Formula & Symmetry & Case & Functional & Remark & Result \\
\hline
ordered InSe$_{0.75}$S$_{0.25}$ & #8 & sheet, 1 layer & MACE-MPA-0+D3(BJ) (machine-learned potential) & - & ΔE$_{f}$ -0.46 eV/atom \\
IrPtRh$_{2}$Ni$_{2}$Al$_{6}$ & #107 & - & MACE-MPA-0 (machine-learned potential) & - & atomic volume 13.2 Å3/atom \\
TaWO$_{4}$ & #65 & substitutional bromine on the oxygen site (next to 2 Ta and 1 W), 25% Br & DFT-r2SCAN & doubtful & lattice parameter a 8.449 Å; b lattice parameter 6.890 Å; average bond length at the dopant site (3 nearest neighbors) 2.666 Å \\
4H-copper & - & (10$\bar{1}$0) face, 8.9 Å film & DFT (LDA) & doubtful: the k-mesh, or the interpolation on it, may be too coarse & N(E) within ~0.2 eV of E$_{F}$ 0.346 states/eV per atom \\
chalcopyrite zinc silicon phosphide & - & (110) face, 9.5 Å film & DFT (LDA) & - & VBM depth below vacuum 5.76 eV \\
CoPAs$_{2}$Cl$_{2}$ & #5 & sheet, 2 layers & DFT (LDA) & - & magnetic moment 0.17 μ_B/atom \\
Fe2TeO6 & P42/mnm & (001) surface, 17.9 Å film & DFT-PBE & not the ground state & calculated band gap 0.15 eV \\
aragonite-type strontium carbonate & - & (001) face, 4.3 Å film & PBE+D3 & doubtful & calculated band gap 4.31 eV \\